First-principles data

Q: What does r2SCAN give for La3WC3 (Cmcm)?
A: The unscreened plasma energy of free electrons is 2.30 eV, the least unscreened plasma energy over polarisations is 1.33 eV, the lowest plasmon is 11.99 eV, the sunlight absorbed by an opaque piece is 58 %, the daylight through a 10 nm film is 34 % and the width of hyperbolic range is 0.24 eV.

Q: What does r2SCAN+U give for CsVP2O7 (P21/c)?
A: The electron mass (along c) is 4.9 m_e and the electron mass (along b) is 8.2 m_e.